Computed values

Within r2SCAN ΔSCF on r2SCAN+rVV10 geometries, an F atom (in ClF2; bonded to Cl; F-Cl 1.77 Å) of reacted ClF3 (split into ClF2HO (with OH from the slab, with no bond to the surface) and F (on Si)) on α-cristobalite SiO2(101) with 4.9 single silanols per nm² (coverage 0.61 per nm²) (remark: not checked against measurements; other products may be lower) is found to have a core-level F 1s binding-energy shift (relative to F bonded to Cl in gaseous ClF3, the mean over its unlike such atoms) of -3.39 eV, an initial-state part of the F 1s shift (relative to F bonded to Cl in gaseous ClF3, the mean over its unlike such atoms) of -2.39 eV and a final-state (screening) part of the F 1s shift (relative to F bonded to Cl in gaseous ClF3, the mean over its unlike such atoms) of -1.00 eV.